DFT results

Mn2NPY in Cmcm / PBEsol+DMFT / calculated E_gap: 0.0 eV